First-principles data

second transition state of the Si-N bond-breaking wet-etch reaction of Si(OH)3-NH2 (SiN_x cluster model) with aqueous OH⁻, 3 further explicit waters, etchant at 1 mol/L, associative path; at this point: H transfer
functional: B3LYP-D4/C-PCM
internuclear distance of the scissile Si–N bond to the leaving group: 1.866 angstrom
absolute value of the imaginary frequency: 864 cm-1

first intermediate in the aqueous cleavage of the Si-N bond of Si(NH2)2(OH)-NHSiH3 (a cluster model of silicon nitride) by water, 3 further explicit waters, in pure water, associative path; at this point: adduct
functional: B3LYP-D4/C-PCM
internuclear distance of the scissile Si–N bond to the leaving group: 1.744 angstrom

the second transition state in the aqueous cleavage of the Si-N bond of Si(NH2)3-NHSiH3 (a cluster model of silicon nitride) by HO2⁻ (keeping its O-O bond), 3 further explicit waters, etchant at 1 mol/L, associative path; at this point: H transfer
functional: B3LYP-D4/C-PCM
internuclear distance of the scissile Si–N bond to the leaving group: 2.004 angstrom
absolute value of the imaginary frequency: 870 cm-1

third transition state in the aqueous cleavage of the Si-N bond of Si(NH2)3-NHSi(OH)3 (a cluster model of silicon nitride) by HF with H3O⁺, 3 further explicit waters, etchant at 1 mol/L, its parts already together, associative path; at this point: H transfer
functional: B3LYP-D4/C-PCM
internuclear distance of the scissile Si–N bond to the leaving group: 1.785 angstrom
absolute value of the imaginary frequency: 718 cm-1

fifth intermediate in the aqueous cleavage of the Si-N bond of Si(NH2)3-NHSiH3 (a cluster model of silicon nitride) by H3PO4 with H3O⁺, 3 further explicit waters, etchant at 1 mol/L, its parts already together, associative path; at this point: adduct
functional: B3LYP-D4/C-PCM
internuclear distance of the scissile Si–N bond to the leaving group: 1.966 angstrom

water-solvated Si(NH2)3-NHCH3, reactant, before attack at the bond written as a dash
functional: B3LYP-D4/C-PCM
internuclear distance of the scissile Si–N bond to the leaving group: 1.722 angstrom

fourth transition state in the aqueous cleavage of the Si-N bond of Si(NH2)F2-NHSiH3 (a cluster model of silicon nitride) by water, 3 further explicit waters, in pure water, associative path; at this point: Si-O forms
functional: B3LYP-D4/C-PCM
internuclear distance of the scissile Si–N bond to the leaving group: 1.743 angstrom
absolute value of the imaginary frequency: 69 cm-1
d(Si–O) of the forming bond: 2.434 angstrom
entering group–reaction centre–leaving group angle: 174 degrees

the first transition state in the aqueous cleavage of the Si-N bond of Si(NHSiH3)3-NH2 (a cluster model of silicon nitride) by HF with H3O⁺, 3 further explicit waters, etchant at 1 mol/L, its parts already together, associative path; at this point: Si-F forms and 2 H transfers
functional: B3LYP-D4/C-PCM
internuclear distance of the scissile Si–N bond to the leaving group: 1.874 angstrom
absolute value of the imaginary frequency: 128 cm-1
d(Si–F) of the forming bond: 2.438 angstrom
entering group–reaction centre–leaving group angle: 174 degrees

first intermediate in the aqueous cleavage of the Si-N bond of Si(NH2)3-N(SiH3)2 (a cluster model of silicon nitride) by acid hydrolysis with H3O⁺, 3 further explicit waters, etchant at 1 mol/L, associative path; at this point: adduct
functional: B3LYP-D4/C-PCM
internuclear distance of the scissile Si–N bond to the leaving group: 1.753 angstrom
new-bond length d(Si–O): 1.901 angstrom
∠(new bond, bond to LG): 92 degrees

intermediate IM1 of aqueous-phase Si-N bond hydrolysis facilitated by NH3 in the Si3N4 model cluster Si(NH2)3-N(SiH3)2, 3 further explicit waters, etchant at 1 mol/L, associative path; at this point: adduct
functional: B3LYP-D4/C-PCM
internuclear distance of the scissile Si–N bond to the leaving group: 1.801 angstrom
new-bond length d(Si–O): 1.854 angstrom
∠(new bond, bond to LG): 89 degrees

the fifth intermediate in the aqueous cleavage of the Si-N bond of Si(NH2)2(OH)-N(SiH3)2 (a cluster model of silicon nitride) by HF with H3O⁺, 3 further explicit waters, etchant at 1 mol/L, its parts already together, associative path; at this point: adduct
functional: B3LYP-D4/C-PCM
internuclear distance of the scissile Si–N bond to the leaving group: 1.990 angstrom
new-bond length d(Si–F): 1.706 angstrom
∠(new bond, bond to LG): 88 degrees

first intermediate in the aqueous cleavage of the Si-N bond of Si(NH2)2-NH in the ring Si(NH2)2NH(SiH2NH)2 (a cluster model of silicon nitride) by OH⁻, 3 further explicit waters, etchant at 1 mol/L, associative path; at this point: adduct
functional: B3LYP-D4/C-PCM
internuclear distance of the scissile Si–N bond to the leaving group: 1.877 angstrom
new-bond length d(Si–O): 1.841 angstrom
∠(new bond, bond to LG): 178 degrees

gaseous Si(NMe2)(OMe)2⁺, singlet, cation of: (dimethylamido)dimethoxosilicon
functional: ωB97X-D3(BJ)
Si-N internuclear distance: 1.638 angstrom
center-to-ligand Si-O separation: 1.564 angstrom
θ_min(N–Si–O): 117 degrees
∠(N–Si–O)_max: 125 degrees
O–Si–O angle: 117 degrees

first intermediate in the aqueous cleavage of the Si-N bond of SiF3-N(SiH3)2 (a cluster model of silicon nitride) by water (helped by ethylenediamine), 3 further explicit waters, etchant at 1 mol/L, associative path; at this point: adduct
functional: B3LYP-D4/C-PCM
internuclear distance of the scissile Si–N bond to the leaving group: 1.728 angstrom
new-bond length d(Si–O): 1.828 angstrom
∠(new bond, bond to LG): 92 degrees

first intermediate in the aqueous cleavage of the Si-N bond of Si(OH)2-NH in the ring Si(OH)2NH(SiH2NH)2 (a cluster model of silicon nitride) by F⁻, 3 further explicit waters, etchant at 1 mol/L, associative path; at this point: adduct
functional: B3LYP-D4/C-PCM
internuclear distance of the scissile Si–N bond to the leaving group: 1.766 angstrom
new-bond length d(Si–F): 1.854 angstrom
∠(new bond, bond to LG): 85 degrees

sixth transition state in the aqueous cleavage of the Si-N bond of Si(NH2)2F-NHSiH3 (a cluster model of silicon nitride) by HF with acetic acid, 3 further explicit waters, etchant at 1 mol/L, its parts already together, associative path; at this point: Si-N breaks
functional: B3LYP-D4/C-PCM
internuclear distance of the scissile Si–N bond to the leaving group: 2.974 angstrom
absolute value of the imaginary frequency: 73 cm-1

fourth intermediate in the aqueous cleavage of the Si-N bond of Si(NH2)2F-NHSiH3 (a cluster model of silicon nitride) by acid hydrolysis with H3O⁺, 3 further explicit waters, etchant at 1 mol/L, associative path; at this point: adduct
functional: B3LYP-D4/C-PCM
internuclear distance of the scissile Si–N bond to the leaving group: 1.766 angstrom

the third intermediate in the aqueous cleavage of the Si-N bond of Si(OSiH3)2(NH2)-NHSiH3 (a cluster model of silicon oxynitride) by F⁻, 3 further explicit waters, etchant at 1 mol/L, associative path; at this point: adduct
functional: B3LYP-D4/C-PCM
internuclear distance of the scissile Si–N bond to the leaving group: 1.817 angstrom
new-bond length d(Si–F): 1.739 angstrom
∠(new bond, bond to LG): 90 degrees

second intermediate in the aqueous cleavage of the Si-N bond of Si(NH2)2-NH in the ring Si(NH2)2NH(SiH2NH)2 (a cluster model of silicon nitride) by HF, 3 further explicit waters, etchant at 1 mol/L, associative path; at this point: adduct
functional: B3LYP-D4/C-PCM
internuclear distance of the scissile Si–N bond to the leaving group: 1.741 angstrom
new-bond length d(Si–F): 1.714 angstrom
∠(new bond, bond to LG): 92 degrees

second transition state in the aqueous cleavage of the Si-N bond of SiF3-NH2 (a cluster model of silicon nitride) by water, 3 further explicit waters, in pure water, associative path; at this point: H transfer
functional: B3LYP-D4/C-PCM
internuclear distance of the scissile Si–N bond to the leaving group: 1.731 angstrom
absolute value of the imaginary frequency: 496 cm-1

reactant complex of the gas-phase ligand exchange Cu(Me-amd) + SiH2Cl2 → CuCl + SiH2ClN(C(CH3)(NCH3))(CH3), singlet; Me-amd: N,N'-dimethylacetamidinate
functional: ωB97X-D3(BJ)
distance between the Si and N atoms that become bonded in the reaction: 3.53 angstrom
bond order (Mayer) of the Si–N bond formed on going from reactants to products: 0.06

first transition state in the aqueous cleavage of the Si-N bond of Si(NH2)3-NHBH2 (a cluster model of SiBN) by acid hydrolysis with H3O⁺, 3 further explicit waters, etchant at 1 mol/L, associative path; at this point: Si-O forms
functional: B3LYP-D4/C-PCM
internuclear distance of the scissile Si–N bond to the leaving group: 1.731 angstrom
absolute value of the imaginary frequency: 51 cm-1
d(Si–O) of the forming bond: 2.653 angstrom
entering group–reaction centre–leaving group angle: 78 degrees

the third transition state in the aqueous cleavage of the Si-N bond of Si(NH2)2F-NHSiH3 (a cluster model of silicon nitride) by H3PO4, 1 further explicit water, etchant at 1 mol/L, associative path; at this point: Si-O forms
functional: B3LYP-D4/C-PCM
internuclear distance of the scissile Si–N bond to the leaving group: 1.702 angstrom
absolute value of the imaginary frequency: 72 cm-1
d(Si–O) of the forming bond: 3.025 angstrom
entering group–reaction centre–leaving group angle: 174 degrees

the second intermediate in the aqueous cleavage of the Si-N bond of Si(NH2)3-N(SiH3)2 (a cluster model of silicon nitride) by HF with H3O⁺, 3 further explicit waters, etchant at 1 mol/L, its parts already together, associative path; at this point: adduct
functional: B3LYP-D4/C-PCM
internuclear distance of the scissile Si–N bond to the leaving group: 1.748 angstrom
new-bond length d(Si–O): 1.643 angstrom
∠(new bond, bond to LG): 117 degrees

first saddle point along the path for aqueous-phase Si–N cleavage by OH⁻ in a Si(NHSiH3)2(NH2)–NH2 cluster representing silicon nitride, 3 further explicit waters, etchant at 1 mol/L, associative path; at this point: Si-O forms
functional: B3LYP-D4/C-PCM
internuclear distance of the scissile Si–N bond to the leaving group: 1.754 angstrom
absolute value of the imaginary frequency: 134 cm-1
d(Si–O) of the forming bond: 2.524 angstrom
entering group–reaction centre–leaving group angle: 78 degrees

seventh intermediate in the aqueous cleavage of the Si-N bond of SiH(NH2)2-NHSiH3 (a cluster model of hydrogen-rich nitride or polysilazane) by water (helped by H3PO4), 3 further explicit waters, etchant at 1 mol/L, associative path; at this point: adduct
functional: B3LYP-D4/C-PCM
internuclear distance of the scissile Si–N bond to the leaving group: 2.001 angstrom
new-bond length d(Si–O): 1.649 angstrom
∠(new bond, bond to LG): 93 degrees

transition state of the gas-phase silylation Si(CH3)3(N(CH3)2) + Si2H6 → CH3Si(CH3)2SiH3 + SiH3N(CH3)2, S = 0 pathway
functional: ωB97X-D3(BJ)
bond-forming Si···N distance: 1.80 angstrom
Mayer's bond order for the nascent silicon-nitrogen bond: 0.84

the third intermediate in the aqueous cleavage of the Si-N bond of Si(NH2)2(OH)-NHSiH3 (a cluster model of silicon nitride) by HF2⁻ with NH4⁺, 3 further explicit waters, etchant at 1 mol/L, its parts already together, associative path; at this point: adduct
functional: B3LYP-D4/C-PCM
internuclear distance of the scissile Si–N bond to the leaving group: 1.818 angstrom

second transition state in the aqueous cleavage of the Si-N bond of Si(NHSiH3)(OSiH3)(OH)-NHSiH3 (a cluster model of silicon oxynitride) by water (helped by H3PO4), 3 further explicit waters, etchant at 1 mol/L, associative path; at this point: H transfer
functional: B3LYP-D4/C-PCM
internuclear distance of the scissile Si–N bond to the leaving group: 2.068 angstrom
absolute value of the imaginary frequency: 424 cm-1

the second intermediate in the aqueous cleavage of the Si-N bond of Si(OH)2-NH in the ring Si(OH)2NH(SiH2NH) (a cluster model of silicon nitride) by acid hydrolysis with H3O⁺, 3 further explicit waters, etchant at 1 mol/L, associative path; at this point: adduct
functional: B3LYP-D4/C-PCM
internuclear distance of the scissile Si–N bond to the leaving group: 2.063 angstrom

ligand-exchange pathway from SiH3N(CH3)2 + BH3 to SiH4 + BH2N(CH3)2 in the gas phase
functional: ωB97X-D3(BJ)
bond length r(Si–N) (reactant 1, reacting bond): 1.72 angstrom
Mayer bond order of the reacting Si-N bond in the first reactant: 1.11
Si partial charge in the first reactant (Hirshfeld scheme): 0.34 e
reacting B-H bond distance in reactant 2: 1.20 angstrom
Mayer bond order (MBO) of the reactive B–H bond in the second reactant: 0.98
Hirshfeld charge at the B center of the second reactant: 0.18 e

first transition state in the aqueous cleavage of the Si-N bond of SiF3-NH2 (a cluster model of silicon nitride) by HF with H3O⁺, 3 further explicit waters, etchant at 1 mol/L, its parts already together, associative path; at this point: Si-F forms and 2 H transfers
functional: B3LYP-D4/C-PCM
internuclear distance of the scissile Si–N bond to the leaving group: 1.702 angstrom
absolute value of the imaginary frequency: 89 cm-1
d(Si–F) of the forming bond: 2.412 angstrom
entering group–reaction centre–leaving group angle: 79 degrees